Computed values

With r²SCAN, we obtain for Hf3Cu4Sn4 in Cm a formation energy from the elements of -0.22 eV atom⁻¹. With r2SCAN+rVV10, we obtain for Rb5Al13O22 in R3 a formation energy from the elements of -3.05 eV atom⁻¹. Calculations on SrLaCu2Ge2N2 in P4mm with r²SCAN yield a formation energy from the elements of -0.71 eV atom⁻¹. Calculations on RbZr2NiIr3PdAl2As2 in P3m1 with r²SCAN yield a formation energy from the elements of -0.87 eV atom⁻¹. With r²SCAN, we obtain for AlSiCN in P3m1 a formation energy from the elements of -0.93 eV atom⁻¹. Calculations on Y2ThNi2 in Immm with r²SCAN yield a formation energy from the elements of -0.33 eV atom⁻¹. With r²SCAN, we obtain for LiBa2B5O10 in P2_1/m a formation energy from the elements of -2.85 eV atom⁻¹. Calculations on Hf3Al3C5 in P6_3/mmc with r²SCAN yield a formation energy from the elements of -0.72 eV atom⁻¹.